Computed values

We ran r²SCAN ΔSCF on r²SCAN+rVV10 geometries on a surface Ru atom (bonded to H and 9 Ru; level with the adsorbate-free surface's top heavy atom; one of 7 alike) beside the adsorbed product of the step SiH2* → SiH* + H* (earlier: SiH4 dissociates at its bond to H, then the fragment gives H to the face) on adsorbate-free Ru (0001) facet (surface concentration Γ = 0.99 nm⁻²) (remark: its lab check passed, but had no case like this; one H had left the Si atom beforehand, which the equation doesn't show; the product may have lower forms) and found that its Ru 3d5/2 core-level binding energy (CLBE, Fermi-level reference, aligned to one measured peak) is 279.69 eV, its Ru 3d5/2 relative binding energy (substrate line set to zero) is -0.30 eV, its Ru 3d5/2 core-level shift excluding final-state screening, relative to the same line of the substrate is -0.24 eV and its relaxation contribution to the Ru 3d5/2 chemical shift with respect to the substrate peak is -0.06 eV. We ran RPBE ΔSCF on r²SCAN+rVV10 geometries on a surface Ru atom (bonded to 6 Al and 4 Ru, and to Cl of the adsorbate; 0.2 Å above the adsorbate-free surface's top heavy atom; one of 4 alike) beside intact adsorbed TaCl5 on clean (110)-oriented RuAl surface (surface concentration Γ = 1.00 nm⁻²) (remark: its lab check passed, but had no case like this; its calibration, in a metal, may not carry over; at best metastable, as a reacted form is lower) and found that its Ru 3d5/2 core-level binding energy (CLBE, Fermi-level reference, aligned to one measured peak) is 278.96 eV.